orthorhombic Cu₂CdSiSe₂Te₂ (#42), under biaxial strain of -0.75% in the (100) plane / DFT-HSE06 / distance from Cu to its farthest first-shell neighbor 2.572 Å / out-of-plane strain ε_⊥ for the (100) orientation 0.701 %
rhombohedral Li₃SbS₃ (#148) / DFT-HSE06 / computed smallest valence-to-conduction band gap at the same k-point 3.047 eV
orthorhombic CoCu₅Pd₃ (#44), pressure: 20 GPa / DFT-PBEsol / atomic volume 11.4 Å³ per atom
orthorhombic Zn₂OCl₂ (#70), +1.5% strain applied along the [001] axis / DFT-r2SCAN / strain energy 1.215 meV/atom / longitudinal stress in uniaxial tension (+) or compression (−) 1.444 GPa